PBE run on Co (Fm-3m), (111) surface, 12.0 Å film finished: density of states within about 0.2 eV of the Fermi energy = 0.913 states/eV per atom, spin polarisation in the vicinity of the Fermi level = -67.05 %, maximum atom-resolved spin moment = 1.762 μ_B
PBE run on Mo, (111) film, about 13 Å thick finished: density of states within about 0.2 eV of the Fermi energy = 0.858 states/eV per atom
LDA run on orthorhombic TiVGe4 (No. 22), (110) surface plane, 4.3 Å thick layer finished: density of states within about 0.2 eV of the Fermi energy = 0.537 states/eV per atom
PBEsol run on NiGe, thin (001)-oriented layer, ≈12-Å-thick layer finished: density of states within about 0.2 eV of the Fermi energy = 0.458 states/eV per atom
r2SCAN+rVV10 run on NiCu (C2/m), (001) surface, 16.8 Å film (remark: doubtful) finished: density of states within about 0.2 eV of the Fermi energy = 1.074 states/eV per atom
r2SCAN run on orthorhombic MoFe2B4 (No. 71), (001) surface plane, 12.5 Å thick layer finished: density of states within about 0.2 eV of the Fermi energy = 0.360 states/eV per atom, spin polarisation in the vicinity of the Fermi level = -40.93 %, maximum atom-resolved spin moment = 2.118 μ_B
PBE run on Nb2SC MAX phase finished: density of states within about 0.2 eV of the Fermi energy = 0.415 states/eV per atom
PBEsol run on rock-salt InP (No. 225), (110) surface plane, 3.9 Å thick layer finished: density of states within about 0.2 eV of the Fermi energy = 0.312 states/eV per atom